Simulation summary

rev-vdW-DF2//r²SCAN+rVV10 predicts that the reaction AlMe2* → AlMe* + Me* (further dissociation; following AlMe3 → AlMe2* + Me*; the grafted Al is bonded to two O of the surface) on pristine anatase TiO2(101) (in-plane supercell area 1.16 nm²) (remark: not checked against measurements) has a reaction energy ΔE of 0.64 eV and a reaction energy for forming the product at the most favourable site found of 0.29 eV. r²SCAN ΔSCF on r²SCAN+rVV10 geometries gives a C atom (bonded to 2 H and C, and to O of the surface) of intact adsorbed C2H4 on bare monoclinic HfO2(001) (coverage 0.95 per nm²) (remark: not checked against measurements; the surface is metastable, as it has a lower form; a bond of the surface opens) a C 1s core-level shift (CLS) from the line of C with bonds to 2 H and to C in gas-phase C2H4 of 0.59 eV, an initial-state contribution to the C 1s core-level shift relative to C bonded to 2 H and C in gas-phase C2H4 of 2.03 eV and a relaxation contribution to the C 1s chemical shift, referenced to carbon bonded to 2 H and one C in the free C2H4 molecule of -1.44 eV. rev-vdW-DF2//r²SCAN+rVV10 predicts that the ligand transfer Cl* + Sn(acac)2 → acac* + SnCl(acac), which hands acac to a top Zn atom (originally bonded to 4 Cl) on δ-ZnCl2 cut to expose its (100) plane (1.82 nm² slab cell) (remark: not checked against measurements; the product has a lower form) has a ΔE_rxn (separated reactants → separated products) of 0.39 eV. PBEsol predicts that Ge at the Mo(110)/Si-terminated 3C-SiC(111) coincidence interface (areal solute density 1/0.84 nm⁻², commensurate 6:5 surface cells, θ = 19.5°, ε(SiC) = 2.3%, 0.2%) (remark: the same calculation in r2SCAN missed its lab check; an idealized interface, with no sites tried inside the SiC) has a Rice-Wang strengthening energy per solute atom (positive = strengthening, negative = embrittling), solute remaining on the Mo surface of -1.49 eV. rev-vdW-DF2 predicts that the band of the Si-O stretch of OH bonded to Si (the higher in wavenumber of 2 such; 3 modes per cell) at the reacting site after the step O-SiMe3* + Sn(NMe2)4 → O-Sn(NMe2)3* + SiMe3(NMe2) (earlier: SiMe3(NMe2) binds at O-H and loses NMe2 as HNMe2) on α-cristobalite SiO2(101) with 4.9 single silanols per nm² (1.6 nm² cell) (remark: such values missed their lab check in r2SCAN+rVV10; the product may have lower forms) has an ω_harm (intensity-weighted mean) of 941 cm⁻¹. PBEsol ΔSCF on r²SCAN geometries gives substitutional Sc on the Si site adjacent to substitutional F on the C site in 4H-SiC (4H polytype, charge 0, on the C site with 4 Si at 1.89 Å and the Si site with 4 C at 1.89 to 1.90 Å, atom: F with 1 Si at 1.64 Å and 1 Sc at 2.01 Å, part of the defect) (remark: such values missed their lab check, which had only other elements) a F 1s binding energy minus that of fluorine substituting for carbon in charge state +1 of -0.58 eV. HSE06 on r²SCAN+rVV10 geometries predicts that antipolar orthorhombic (Pbca) ZrO2 with La on 6.25% of the cation sites and Ta on 6.25% of the cation sites (clamped to the polar phase's (001) plane at +2% biaxial strain, in its own lowest orientation, one quasi-random Zr28La2Ta2O64 cell) (remark: not checked against measurements) has an E_HOMO − E_HOMO(polar Pca2_1 film), anion-aligned of 0.03 eV and a ΔEC relative to the polar Pca21 film (aligned at the anions) of -0.24 eV. PBEsol predicts that antipolar orthorhombic (Pbca) ZrO2 doped with 6.25 cat.% Er, charge-compensated by oxygen vacancies on 1.56% of the O sites (in-plane lattice fixed to the polar phase's (001) plane at +2% biaxial strain, most stable orientation of this phase, one Zr30Er2O63 special quasirandom structure) (remark: not checked against measurements) has a shortest edge length of the pseudo-cubic unit cell of 4.960 Å, an intermediate-length cell edge in the pseudocubic setting of 5.166 Å and a longest edge of the pseudocubic cell of 5.370 Å. TASK on r²SCAN+rVV10 geometries predicts that Mo-substituted 2H-WS2 (P63/mmc, 4.17% of W replaced, N_Mo = 7.7×10²⁰ cm⁻³) (ordered uncharged dopants in a bulk layered crystal, r2SCAN+rVV10-optimized lattice of the undoped material, spin-orbit effects ignored) (remark: the same calculation in HSE06 missed its lab check; other states lie between the host-like edges) has a calculated doping-induced band gap change between the host-like band edges of 0.000 eV. r2SCAN gives interstitial W in Al8SbAs7 [F-43m] (an ordered alloy) (remark: the spin is unsure; a lower state may be missing) an unpaired-spin count for q = +2 of 2, an unpaired-spin count for q = +1 of 1, an unpaired-spin count for q = 0 of 0.0, a m_loc(W), q = +2, PAW-sphere projection of 1.34 μB and a m_loc(W), q = +1, PAW-sphere projection of 0.66 μB. HSE06-D3//r²SCAN+rVV10 gives tBuOH adsorbed on bare monoclinic ZrO2(-111) (associative (non-dissociative) adsorption at 0.75 nm⁻²) (remark: at best metastable, as a reacted form is lower in r2SCAN+rVV10) an adsorption energy, defined as E(adsorbate/surface) − E(surface) − E(free adsorbate) of -1.64 eV. r²SCAN+rVV10 predicts that the etch step (*Si)3Si(OH) + H2O(g) → (*Si)2Si(OH)2 + *SiH (H2O breaking the Si-Si back bond) on OH-functionalized silicon (111) with a single Si-OH bond at each outermost atom (A_cell = 1.15 nm²) (remark: not checked against measurements) has an adsorption energy ΔE_ads of the unreacted species (more negative = more strongly bound) of -0.84 eV and an E_rxn (product minus isolated reactants) of -0.52 eV. rev-vdW-DF2 predicts that an ordered monolayer of the alcohol C10H5F17O (R-OH → RO* + ½ H2, R = 1H,1H,2H,2H-perfluorodecyl) on bare Ir(111) surface (remark: this kind of calculation missed its lab check) has a coverage Γ of lowest E per molecule (tested at 2.24, 2.62 and 3.14) of 3.14 molecules/nm². r²SCAN+rVV10 on rev-vdW-DF2 geometries gives an ordered monolayer of the phosphonic acid C11H25O4P (R-PO(OH)2 → RPO3H* + ½ H2, R = 11-hydroxyundecyl) on bare (110)-oriented RuAl surface (remark: not checked against measurements; r2SCAN+rVV10's magnetism here may be an artefact; a small difference, which magnifies errors) a reaction energy ΔEr per molecule inserted into the monolayer (from 3.19 to 3.99 molecules/nm², negative if downhill) of -2.7 eV. HSE06 ΔSCF on r²SCAN+rVV10 geometries predicts that a surface O atom (bonded to 3 Ga; 0.1 Å above the adsorbate-free surface's top heavy atom) beside intact adsorbed acetylacetone (enol) on bare (010) β-Ga2O3 (θ = 0.73 nm⁻²) (remark: its lab check passed, but had no case like this; the surface is metastable, as it has a lower form; at best metastable, as a reacted form is lower; a bond of the surface opens) has an EB(O 1s) (adsorbate-free surface E_vac = 0, calibrated to one experimental line) of 536.38 eV and an O 1s core-level shift with respect to the substrate line of 0.09 eV. r²SCAN+rVV10 gives an N atom (bonded to 2 C and Si) of intact adsorbed SiH3(NiPr2) on bare (0001) β-Si3N4 (θ = 0.67 nm⁻²) (remark: the surface is metastable, as it has a lower form; at best metastable, as a reacted form is lower) a d_N-C of 1.48 Å, a d_N-Si of 1.70 Å and a perpendicular height above the outermost heavy atom of the adsorbate-free substrate of 2.5 Å. r2SCAN gives a Ge dangling bond (backed by two Si and one Ge) near the interface of SiO2 on relaxed Si0.25Ge0.75(001) (0.9 Å into the Si0.25Ge0.75 from interface 1, total charge 0, reaction: Ge-H + HF → Ge-F + H2) (remark: one path at one site in one model; an end point may not be fully relaxed; only H's modes are counted; not checked against measurements) a ΔE_ZPE‡ (forward, H) of -0.148 eV, a zero-point energy correction to the forward activation energy, with deuterium of -0.105 eV, a ZPVE correction to the reverse reaction barrier with H of -0.065 eV, a zero-point energy correction to the reverse barrier for deuterium of -0.046 eV, a ΔZPE of reaction for H of -0.083 eV and a ZPE correction to the reaction energy (D) of -0.059 eV. r²SCAN+rVV10 predicts that a surface Zn atom (bonded to 4 O; 1.3 Å below the adsorbate-free surface's top heavy atom; one of 4 alike) beside intact adsorbed SiF4 on hydroxylated wurtzite ZnO(0001), with 5.6 bridging OH per nm² (coverage 0.92 per nm²) (remark: the slab has an unscreened polarization field; a bond of the surface opens) has a shortest Zn-O bond distance of 1.94 Å and a d_max(Zn–O) of 2.09 Å. LAK on r²SCAN geometries predicts that an O atom (bonded to 1 In, 1 Ga and 1 Zn; 3.39 Å from the defect) at an O vacancy (charge +2; the missing O was bonded to 3 Ga; nearest metals Ga at 1.7 Å, Ga at 2.3 Å, Ga at 2.3 Å, Ga at 3.4 Å and Ga at 3.6 Å) in amorphous indium gallium zinc oxide with an atomic ratio of In:Ga:Zn = 1:4:1 (remark: such values missed their lab check; a learned potential made the glass) has an oxygen-17 quadrupolar coupling C_Q of 4.62 MHz. r²SCAN on HSE06 geometries gives a missing Ga atom adjacent to substitutional S on the As site in zinc-blende GaAs (charge 0, spin 1, about Cs symmetry, nucleus: As with 4 Ga at 2.45 to 2.47 Å, 4.07 Å from the atom with the most spin, mean of 2 alike) (remark: the ground state is unsure) an arsenic-75 quadrupolar coupling constant CQ of 9.55 MHz and a ∫(ρ↑ − ρ↓) dV over the atom's Voronoi cell of 0.042 electrons. HSE06 on r²SCAN geometries gives an O atom (bonded to 3 Ga at 1.85 to 1.95 Å) (the higher in coupling of 2 such) in a-GaZnO (Ga:Zn = 5:1) (quenched structure 8, no defects) (remark: such values missed their lab check; a learned potential made the glass) an oxygen-17 quadrupolar coupling C_Q of 5.60 MHz. r²SCAN + a Boltzmann size-effect model gives Ca2Pt2Cd [Immm] (J ∥ [100] on (010), single crystal, Fuchs-Sondheimer-type diffuse surfaces with p = 0) (remark: not checked against measurements; its bulk resistivity comes from a calculation that missed its lab check) a thin-film resistivity at 295 K and 5 nm thickness of 20.2 μΩ-cm, a thin-film resistivity at 295 K and 10 nm thickness of 14.4 μΩ-cm and a thin-film resistivity at 295 K and 20 nm thickness of 11.4 μΩ-cm. r2SCAN gives an In atom (bonded to 4 O; 3.47 Å from the defect) at interstitial H (charge -1; as H on metal; nearest metals In at 1.8 Å, In at 1.8 Å, In at 3.2 Å, In at 3.5 Å and In at 3.6 Å) in a-InZnO (In:Zn = 2:1) (remark: such values missed their lab check, which had only other elements; a learned potential made the glass; usually not the lowest form at this charge; includes a lasting rearrangement of the glass) a QCC C_Q for In-115 of 237 MHz and an EFG asymmetry parameter η of 0.62. r²SCAN-D4//ωB97X-D3(BJ) predicts that the gas-phase addition reaction Rh[MeC(NMe)2](CO)2 + HF → RhH[MeC(NMe)2]F(CO)2 (Me-amd: N,N'-dimethylacetamidinate) (remark: the same calculation in ωB97M-V missed its lab check on activation energies) has an activation enthalpy at 298 K relative to the separated reactants on the singlet surface of 123.8 kJ/mol.